According to DFT (PBEsol), MgCdHf2O6 in Amm2, orthorhombic (remark: doubtful: the cell and its end members may not have kept one structure) has an energy of mixing from CdHfO3 and MgHfO3 in the Cmcm structure of 6.240 meV/atom.